Simulation summary

DFT (r2SCAN) run on Hf₂ON₂ (P1) finished: SOC-corrected cohesive energy = 7.35 eV/atom
DFT (r2SCAN) run on Lu₅Os₂O₁₂ (C2/m) finished: SOC-corrected cohesive energy = 6.66 eV/atom
DFT (r2SCAN) run on K4Ta2O7 (C2/m) finished: SOC-corrected cohesive energy = 5.50 eV/atom
DFT (r2SCAN) run on Rb₂HfO₂(OH)₂ (C2/m) finished: SOC-corrected cohesive energy = 4.79 eV/atom
DFT (r2SCAN) run on Na₃WO₃N (Pmn2₁) finished: SOC-corrected cohesive energy = 4.80 eV/atom
r²SCAN+rVV10 run on RbNaHfCl6 (P-31c) finished: SOC-corrected cohesive energy = 4.01 eV/atom
DFT (r2SCAN) run on Y₄Ir₃Cu (P4/mmm) finished: SOC-corrected cohesive energy = 5.63 eV/atom
r²SCAN+rVV10 run on C₁₄H₁₄B₂N₂O₁₂Pt (P1̄) finished: SOC-corrected cohesive energy = 5.18 eV/atom
DFT (r2SCAN) run on ordered Rb₀.₅K₀.₅OsO₄ (I4̄m2) finished: SOC-corrected cohesive energy = 4.68 eV/atom
r²SCAN+rVV10 run on vacancy-ordered double perovskite Rb2HfCl6 (Fm-3m) finished: SOC-corrected cohesive energy = 4.10 eV/atom
DFT (r2SCAN) run on KHfF₅ (Immm) finished: SOC-corrected cohesive energy = 5.40 eV/atom
DFT (r2SCAN) run on NaCaTaO₄ (Cmcm) finished: SOC-corrected cohesive energy = 6.10 eV/atom
DFT (r2SCAN) run on ordered Na₁.₅Li₀.₅PtO₃ (C2/m) finished: SOC-corrected cohesive energy = 4.09 eV/atom
DFT (r2SCAN) run on TiFeIrAl (F-43m) finished: SOC-corrected cohesive energy = 5.59 eV/atom
DFT (r2SCAN) run on CaPtV₂O₈ (P3̄m1) finished: SOC-corrected cohesive energy = 5.47 eV/atom
r²SCAN+rVV10 run on PtTiS4 (C2/m) finished: SOC-corrected cohesive energy = 4.68 eV/atom